low-density amorphous InGaZnO4 (5.24 g/cm³), O atom (bonded to 1 In and 2 Ga; 3.35 Å from the defect) at interstitial H (charge -1; as H on metal; nearest metals Ga at 1.6 Å, In at 2.0 Å, Ga at 2.9 Å, Ga at 3.1 Å and Ga at 3.1 Å) by LAK on r²SCAN geometries (remark: such values missed their lab check; a learned potential made the glass; usually not the lowest form at this charge) → quadrupole coupling C_Q of ¹⁷O 3.01 MHz